| crystal | space group | system | theory | remark | result |
|---|---|---|---|---|---|
| gas-phase formation of ZrClF3 and HF from ZrF4 and HCl by protonolysis | - | - | ωB97M-V//ωB97X-D3(BJ) | this method missed its lab check on activation energies; the saddle lies below the separated products | H(TS) − H(separated reactants) at 298 K on the singlet (S = 0) surface 13.0 kJ mol⁻¹ |
| polar orthorhombic (Pca2_1) Hf0.5Zr0.5O2, W on 6.25% of cation sites, compensating cation vacancies on 3.12% of cation sites | - | 0 GPa, one Zr15Hf14W2O64 quasirandom supercell, lowest of the unconstrained ferroelectric switching paths found, 32 formula units | r2SCAN | not checked against measurements | barrier height for polarization switching 31.9 meV per formula unit |
| bare Ru(0001) surface | - | inhibitor layer of 1,2-ethanedithiol (bound by ethanedithiol → C2H5S2* + ½ H2), simulation cell cross-section 1.57 nm² | r2SCAN+rVV10 | this method missed its lab check on layers' densities and losses | saturation coverage, until sites run out or further molecules gain over 2.0 eV less than the first 3.2 molecules per nm² |
| amorphous InGaZnO4 of low density (4.75 g/cm³) | - | Ga atom (neighbours O at 1.85, 1.90, 2.03 and 2.18 Å; H at 1.55 Å; nearest metal In at 2.87 Å; 1.55 Å from the defect) at interstitial H (charge -1; as H on metal; nearest metals Ga at 1.6 Å, In at 2.6 Å, Zn at 2.7 Å, In at 3.4 Å and Ga at 3.6 Å) | LAK ΔSCF on r2SCAN geometries | not checked against measurements; a learned potential made the glass; usually not the lowest form at this charge; without the cell's charged background, about 0.2 eV higher per unit of positive charge | Ga 2p XPS binding energy shift vs. the mean over Ga atoms in the defect-free film 0.00 eV |
| the reaction Al(CH3)2Cl2* → Al(CH3)2Cl* + Cl* on Al-terminated θ-CuAl2(001) | - | - | harmonic transition-state theory on RPBE//rev-vdW-DF2 | - | log10 of the forward rate constant in s⁻¹ at 200 °C 10.9; log10 of the forward rate constant in s⁻¹ at 300 °C 11.2; log10 of the forward rate constant in s⁻¹ at 400 °C 11.4; log10 k_b (s⁻¹ per site, unit coverages) at 300 °C 9.4 |
| aluminum (Al) | Fm-3m | decohesion at a (111) layer of lead atoms substituting for aluminum, 1 Pb per 4 primitive in-plane unit cells (planar density 3.63 × 10¹⁴ cm⁻²), electrically neutral cell, fracture plane between layers initially 2.30 Å apart | r2SCAN | - | unrelaxed separation energy at an opening displacement of 0.25 Å 0.096 J/m²; unrelaxed separation energy at an opening displacement of 0.45 Å 0.250 J/m²; unrelaxed separation energy at an opening displacement of 0.65 Å 0.411 J/m²; unrelaxed separation energy at an opening displacement of 0.9 Å 0.591 J/m²; unrelaxed separation energy at an opening displacement of 1.4 Å 0.864 J/m²; unrelaxed separation energy at an opening displacement of 2.2 Å 1.108 J/m² |
| amorphous In-Ga-Zn-O (In:Ga:Zn = 3:2:1) | - | In atom (with a share of the trapped electrons; neighbours O at 2.16, 2.18, 2.20, 2.22 and 2.33 Å; nearest metal Zn at 3.13 Å; 1.8 Å from the defect) at an O vacancy (charge 0; the missing O was bonded to 2 In and 1 Ga; nearest metals In at 1.7 Å, In at 1.8 Å, Ga at 2.4 Å, In at 3.0 Å and Ga at 3.4 Å) | r2SCAN | such values missed their lab check, which had only other elements; a learned potential made the glass | C_Q(¹¹⁵In) -152 MHz; EFG asymmetry parameter η 0.79 |
| wurtzite Al0.67Sc0.33N with Y on 2.08% of the cation sites | - | stress-free, one quasi-random Al31Sc16YN48 cell | HSE06 | the same calculation in r2SCAN+rVV10 missed its lab check | electromechanical coupling coefficient k_t² 22.0 % |
| gaseous SiEtF⁺ | - | doublet, cation of: ethylfluorosilicon | ωB97X-D3(BJ) | - | vibrational zero-point energy 1.835 eV |
| the reaction W((CH3)3CN)2* → W(CH3C(CH2)(CH3)N)((CH3)3CN)* + H* on W(110) | - | - | rev-vdW-DF2 | this method puts whole depositions too far uphill; a ligand is bound by another atom than usual | Δ_rE for separately adsorbed species -0.76 eV |
| polar orthorhombic Pca2₁ ZrO2 with Y on an Zr site paired with a vacant O site at the 180° domain wall on (010) | - | Pbca-like wall with tetragonal mode reversed and polar layers in registry, q = +1, defect pair at (0, 0, 0) and (0.25, -0.25, 0.25) in the nonpolar parent cell, 3-fold coordinated O site, one pair per 54 Å² of wall, wall motion with O passing through the cation plane | LDA on r2SCAN+rVV10 geometries | not checked against measurements; the defect's form is only metastable; uncorrected for its images' field, which can attract the wall | E_a for the wall step through the defect, easier direction 0.806 eV; E_b (wall step through the defect, harder direction) 0.888 eV; overall DW propagation barrier across the defect site (easier direction) 0.871 eV; highest overall energy barrier for domain-wall motion past the defect in the harder direction 0.888 eV |
| silicon-I | - | Sn(Si)-N(Si), charge 0, C3v symmetry, atom: the defect's N, with 3 Si as neighbours | r2SCAN | - | highest local vibrational mode (LVM) frequency with only this atom allowed to move 553 1/cm; second-highest vibrational wavenumber from the single-atom partial Hessian (all other atoms frozen) 548 1/cm; lowest vibrational wavenumber from the single-atom partial Hessian (all other atoms frozen) 255 1/cm |